Computed values

perovskite VMnO₃, (100) facet by r²SCAN+U (remark: with the H2O split) -> adsorption energy for H₂O bound to a cationic metal or metalloid centre -1.46 eV
brannerite-type MnV2O6 (C2/m), (10-1) surface by r²SCAN+U -> adsorption energy for H₂O bound to a cationic metal or metalloid centre -0.78 eV, adsorption energy for CO bound to a cationic metal or metalloid centre -0.35 eV, cation-site adsorption energy of CO relative to that of H₂O 0.43 eV
Mn₂Ag₃LiO₆ (C2/m), (131̄) facet by r²SCAN+U -> adsorption energy for H₂O bound to a cationic metal or metalloid centre -0.85 eV, adsorption energy for NH₃ bound to a cationic metal or metalloid centre -1.07 eV, cation-site adsorption energy of H₂O relative to that of NH₃ 0.22 eV
β-VTeO₄ (P2₁/c), (010) facet by r²SCAN+U -> adsorption energy for H₂O bound to a cationic metal or metalloid centre -0.74 eV, adsorption energy for NH₃ bound to a cationic metal or metalloid centre -0.98 eV, cation-site adsorption energy of H₂O relative to that of NH₃ 0.24 eV
TiPb₃O₅ (P2₁), (101) facet by r²SCAN -> adsorption energy for H₂O bound to a cationic metal or metalloid centre -0.63 eV, adsorption energy for NH₃ bound to a cationic metal or metalloid centre -0.63 eV, cation-site adsorption energy of H₂O relative to that of NH₃ 0.00 eV
Ti₄CaSr₃O₁₂ (Pm), (010) facet, on: cation by r²SCAN (remark: with the H2O split) -> adsorption energy for H₂O bound to a cationic metal or metalloid centre -1.44 eV, cation-site adsorption energy of H₂O relative to that of NH₃ -0.40 eV
BaV10O15 (Cmce), (210) surface by r²SCAN+U -> adsorption energy for H₂O bound to a cationic metal or metalloid centre -1.34 eV, adsorption energy for NH₃ bound to a cationic metal or metalloid centre -1.26 eV, cation-site adsorption energy of H₂O relative to that of NH₃ -0.08 eV
VCrO₃ (R3c), (011̄2) facet by r²SCAN+U (remark: with the H2O split) -> adsorption energy for H₂O bound to a cationic metal or metalloid centre -1.36 eV, cation-site adsorption energy of CO relative to that of H₂O 0.44 eV
V₂Mn₃O₈ (Cmce), (110) facet by r²SCAN -> adsorption energy for H₂O bound to a cationic metal or metalloid centre -1.17 eV, adsorption energy for CO bound to a cationic metal or metalloid centre -0.52 eV, cation-site adsorption energy of CO relative to that of H₂O 0.66 eV
MoCrSr₂O₆ (C2/m), (010) facet by r²SCAN+U (remark: with the H2O split) -> adsorption energy for H₂O bound to a cationic metal or metalloid centre -2.12 eV, cation-site adsorption energy of CO relative to that of H₂O 0.96 eV
Mg4Mo3O12 (Pnma), (001) surface by r²SCAN+U -> adsorption energy for H₂O bound to a cationic metal or metalloid centre -1.35 eV, adsorption energy for CO bound to a cationic metal or metalloid centre -0.51 eV, cation-site adsorption energy of CO relative to that of H₂O 0.84 eV
Al2VO5 (Cmcm), (011) surface, on: cation, u: V 3 by r²SCAN+U with 3 eV on V -> adsorption energy for H₂O bound to a cationic metal or metalloid centre -1.28 eV, adsorption energy for NH₃ bound to a cationic metal or metalloid centre -1.41 eV, cation-site adsorption energy of H₂O relative to that of NH₃ 0.12 eV
CrLi₂NaO₄ (I4̄2m), (101) facet by r²SCAN+U -> adsorption energy for H₂O bound to a cationic metal or metalloid centre -0.89 eV, adsorption energy for NH₃ bound to a cationic metal or metalloid centre -0.75 eV, cation-site adsorption energy of H₂O relative to that of NH₃ -0.14 eV
V₃AlO₉ (C2/c), (100) facet, on: cation by r²SCAN+U -> adsorption energy for H₂O bound to a cationic metal or metalloid centre -1.42 eV, adsorption energy for NH₃ bound to a cationic metal or metalloid centre -1.72 eV, cation-site adsorption energy of H₂O relative to that of NH₃ 0.31 eV
HgAg₂SiO₄ (Fmm2), (010) facet by r²SCAN -> adsorption energy for H₂O bound to a cationic metal or metalloid centre -1.14 eV, adsorption energy for NH₃ bound to a cationic metal or metalloid centre -1.32 eV, cation-site adsorption energy of H₂O relative to that of NH₃ 0.19 eV
BaV6O11 (Cmcm), (110) surface by r²SCAN+U (remark: with the H2O split) -> adsorption energy for H₂O bound to a cationic metal or metalloid centre -1.65 eV, cation-site adsorption energy of H₂O relative to that of NH₃ -0.27 eV
SnCa₆O₈ (Fm3̄m), (100) facet by r²SCAN (remark: with the H2O split) -> adsorption energy for H₂O bound to a cationic metal or metalloid centre -1.04 eV, cation-site adsorption energy of H₂O relative to that of NH₃ -0.43 eV
raspite (PbWO4) (P21/c), (001) surface by r²SCAN -> adsorption energy for H₂O bound to a cationic metal or metalloid centre -0.62 eV, adsorption energy for NH₃ bound to a cationic metal or metalloid centre -0.57 eV, cation-site adsorption energy of H₂O relative to that of NH₃ -0.05 eV
Nb₂Mg₂O₇ (P2₁/c), (101̄) facet by r²SCAN (remark: with the H2O split) -> adsorption energy for H₂O bound to a cationic metal or metalloid centre -1.36 eV, cation-site adsorption energy of H₂O relative to that of NH₃ -0.04 eV
fergusonite YNbO4 (C2/c), (010) surface by r²SCAN -> adsorption energy for H₂O bound to a cationic metal or metalloid centre -1.02 eV, adsorption energy for NH₃ bound to a cationic metal or metalloid centre -0.96 eV, cation-site adsorption energy of H₂O relative to that of NH₃ -0.06 eV
Co₂Sr₃O₆ (C2/c), (010) facet, on: cation by r²SCAN+U (remark: with the H2O split) -> adsorption energy for H₂O bound to a cationic metal or metalloid centre -1.86 eV
V₄NaO₈ (Cm), (010) facet by r²SCAN -> adsorption energy for H₂O bound to a cationic metal or metalloid centre -0.82 eV, adsorption energy for NH₃ bound to a cationic metal or metalloid centre -0.79 eV, cation-site adsorption energy of H₂O relative to that of NH₃ -0.03 eV
V₄Sr₇Te₁₂O₄₁ (P1̄), (11̄0) facet by r²SCAN -> adsorption energy for H₂O bound to a cationic metal or metalloid centre -0.89 eV, adsorption energy for CO bound to a cationic metal or metalloid centre -0.28 eV, cation-site adsorption energy of CO relative to that of H₂O 0.61 eV
V₂HfO₆ (C2/m), (001) facet by r²SCAN+U -> adsorption energy for H₂O bound to a cationic metal or metalloid centre -0.70 eV, adsorption energy for NH₃ bound to a cationic metal or metalloid centre -1.07 eV, cation-site adsorption energy of H₂O relative to that of NH₃ 0.37 eV